Task: estimate the MACE-MPA-0 (machine-learned potential) result for Na substituting for Ti in Ti6Ir7Al16 (Fm-3m) (1 in 6).
Answer: ΔE_sub 1.81 eV

Task: estimate the DFT-r2SCAN result for a neutral Sc interstitial in Sc5Sb4Se (Immm) (30-atom cell, from the pure elements).
Answer: E_form 3.00 eV

Task: estimate the DFT-HSE06 result for Ta3TiC2Sn2 (P3m1).
Answer: theoretical bandgap energy 0.00 eV

Q: What does HSE12+SOC give for the (010) surface of SnPb₃SSe₃ (Cm, monoclinic) (10.6 Å film)?
A: The theoretical smallest direct gap is 1.233 eV.

Task: estimate the EAM (force field) result for the (100) surface of ordered W₀.₇₅Mo₀.₂₅ (I4/mmm, tetragonal) (11.1 Å film).
Answer: γ_surf 2.46 J/m^2

Task: estimate the SCAN+rVV10 result for Ba substituting for Sr in SrY2O4 (Cmcm) (1 in 4) (remark: doubtful: it includes the strain energy of another functional's geometry).
Answer: ΔE_sub 0.43 eV

Task: estimate the rVV10 result for Y₂GeCl₂ (R3̄m, rhombohedral).
Answer: isotropic shear modulus μ (Hill approximation) 17.62 GPa, Young's modulus (Voigt–Reuss–Hill average) 44.45 GPa, c11 79.84 GPa, c12 23.79 GPa, c13 15.53 GPa and c33 35.29 GPa

Task: estimate the DFT (LDA) result for the Vac_Cu× defect (site 1 of 5) in InZnCu₁₄ (P4/mmm, tetragonal) (32-atom cell, from the pure elements) (remark: doubtful: it includes the strain energy of another functional's geometry).
Answer: E_form 1.73 eV

Q: What does DFT-r2SCAN give for the Vac_Nb× defect in NbSiC₂ (Pmn2₁, orthorhombic) (32-atom cell)?
A: The DOS within ~0.4 eV of EF is 0.252 states/eV per atom.

Q: What does MS-B86bl give for the (110) surface of IrNbTaTi (F4̄3m, cubic) (8.9 Å film)?
A: The workfunction is 4.31 eV.

Q: What does PBEsol+SOC give for OsHCl₆ (C2/m, monoclinic)?
A: The largest atomic spin magnetic moment is 1.445 μB and the maximum absolute local orbital moment is 0.067 μB.

Task: estimate the DFT-PBEsol result for the Sc_Ir defect in B2 AlIr (Pm3̄m, cubic) (12.5% Sc).
Answer: DOS within ~0.4 eV of EF 0.451 states/eV per atom

Task: estimate the r2SCAN+D3(BJ) result for VSe₂ (vanadium diselenide) (C2/m, monoclinic).
Answer: formation energy -0.79 eV atom⁻¹

Task: estimate the r2SCAN+SOC result for the Ga_Co× defect in Ga₃Co₂ (P3̄m1, trigonal) (30-atom cell).
Answer: DOS within ~0.4 eV of EF 0.658 states/eV per atom

Task: estimate the DFT-HSE06 result for Ag2CdSiS3Te (Cm).
Answer: electron effective mass m* 0.19 mₑ

Q: What does DFT-PBEsol give for a (100) film of K2CdGeSe4 (about 8 Å thick (on the ordered crystal's own axes))?
A: The electron affinity is 3.91 eV.

Task: estimate the DFT-HSE06 result for the (101̄0) surface of Hf₂ScN₃ (P3̄m1, trigonal) (5.5 Å film) (remark: doubtful: it includes the strain energy of another functional's geometry).
Answer: γ_surf 3.02 J/m^2

Q: What does PET-MAD-S 1.6+D3(BJ) (machine-learned potential) give for ordered In₀.₅Ga₀.₅Se₀.₅Te₀.₅ (P3m1, trigonal)?
A: The formation energy is -0.49 eV atom⁻¹.

Q: What does DFT-r2SCAN give for the Oᵢ× defect in Sc₂PBi (R3̄m, rhombohedral) (28-atom cell)?
A: The DOS within ~0.4 eV of EF is 0.397 states/eV per atom.

Q: What does WC give for AlScGa₂O₆ (R3, rhombohedral)?
A: The theoretical bandgap energy is 3.56 eV.

Task: estimate the DFT-HSE06 result for the (010) surface of Ru₂Y₃Ge₄ (C2/m, monoclinic) (4.3 Å film) (remark: doubtful: it includes the strain energy of another functional's geometry).
Answer: γ_surf 1.57 J/m^2

Task: estimate the DFT-HSE06 result for In₂ZnPdIr₂Ti₂Hf (Amm2, orthorhombic).
Answer: DOS within ~0.4 eV of EF 0.378 states/eV per atom

Q: What does DFT-r2SCAN give for the Vac_Hf× defect in Pd₉ZrHf₂ (P4/mmm, tetragonal) (24-atom cell, from the pure elements)?
A: The E_form is 3.70 eV.

Q: What does DFT-HSE06 give for the Ag_Sn defect (7-fold site) in Sn₇Ru₃ (Im3̄m, cubic) (1 in 28) (remark: doubtful)?
A: The ΔE_sub is 1.81 eV.